DFT results

compound  symmetry  functional  result
Ca4SiI3Br  P-43m  DFT (LDA)  formation energy -1.23 eV per atom
Cd2SSe  R3m  DFT (r2SCAN)  lattice constant a 4.248 Å; lattice constant c 41.68 Å